Within HISS, a neutral V(Sn) center in Sn4Ir4Sr3 (#121) (33 atoms/cell) is found to have a near-Fermi-level density of states (DOS, window half-width ≈ 0.4 eV) of 0.413 states/eV per atom.